Q: What does B3LYP-D4/C-PCM with 12 explicit outer waters give for the aqueous species CoF(OH)(H2O)4⁺ (octahedral, singlet)?
A: The mean bond length ⟨Co–F⟩ is 1.868 Å, the mean bond length ⟨Co–OH⟩ is 1.881 Å, the average Co–O distance to the coordinated water molecules is 1.935 Å, the number of hydrogen bonds accepted from the solute by outer-shell water molecules is 8 and the count of accepted hydrogen bonds from outer-sphere water is 4.